First-principles data

DFT (PBEsol) run on cubic SrF2 (space group Fm-3m), (111) surface, 6.6 Å film finished: γ_surf = 0.38 J/m² [measured: surface energy = 0.42 J/m² (single crystal, (111) face, cleavage)]
PET-OMat-S (machine-learned potential) run on WMo3N4 (space group P-3m1), neutral Mo vacancy (site 2 of 2), 32-atom cell, from the pure elements finished: formation energy E_f = -0.11 eV
DFT (PBE) run on AuAgLi7N3 (space group R3m, #160) finished: cell volume per atom = 11.8 Å³ per atom
PBE+D3(BJ) run on Hf2SSe2Te (space group Pm, #6), two-dimensional (2D) nanosheet, 2-layer finished: mean nearest-neighbour distance = 2.637 Å, thickness t measured between outermost atomic centres = 9.817 Å, mean spacing of neighbouring layers = 6.326 Å
DFT (PBE) run on δ-SnAu (space group P6_3/mmc, #194), point defect Zn_{Sn}, 1-in-16 replacement finished: D(E) averaged from about 0.4 eV below to about 0.4 eV above E_F = 0.344 states/eV per atom
DFT (PBEsol) run on (110)-oriented TiCs2Cl4Br2 surface (space group Imm2, #44), 12.0 Å thick film finished: mean nearest-neighbour distance = 2.649 Å, geometric slab thickness excluding atomic radii = 9.017 Å, shortest interatomic distance d_min = 2.313 Å
WC run on GeHf3O8 (space group P-4m2, #115), neutral point defect Va_{Hf} (site 2 of 2), 24 atoms/cell finished: total spin moment m_s of the cell = 2 Bohr magnetons, highest spin moment of any atom = 0.351 Bohr magnetons
DFT (PBEsol) run on (001)-oriented ZnMgO2 surface (space group I4_1/amd, #141), 8.5 Å thick film finished: IP = 4.54 eV